Computed values

With hybrid DFT (HSE06), we obtain for monoclinic InLaBa$_{2}$Se$_{4}$ (P2/m, #10) a clamped-ion dielectric permittivity ε(∞) of 6.45, a refractive index of 2.54, a refractive index anisotropy (Δn) of 0.210, a sub-bandgap reflectance of 0.189 and a high-frequency polarizability α$_{∞}$ of 40.8 Å³ per formula unit.